DFT results

Within DFT-HSE06, strontium on the hafnium site complexed with magnesium on the hafnium site in HfZrO₄ in #7 (polar orthorhombic phase, Hf and Zr in alternate (001) planes, charge -1, spin 1/2, about C1 symmetry, nucleus: Sr with 7 O at 2.32 to 2.49 Å, part of the defect, 3.2 Å from the atom with the most spin) (remark: this charge is never the stable one; the sign means little, as η is near 1) is found to have a ⁸⁷Sr QCC (eQV_zz/h) of -61.2 MHz and an asymmetry parameter of the electric-field-gradient (EFG) tensor of 0.96.
Silver on the titanium site in antiferrodistortive SrTiO₃ (charge -2, spin 1/2, about Ci symmetry, nucleus: Sr with 12 O at 2.54 to 3.13 Å, 3.41 Å from the atom with the most spin, mean of 4 alike) was studied in r2SCAN on HSE06 geometries (remark: some of the distortion may be the host's own), where its ⁸⁷Sr QCC (eQV_zz/h) equals -18.5 MHz and its spin density integrated over the atom's Voronoi cell equals -0.001 electrons.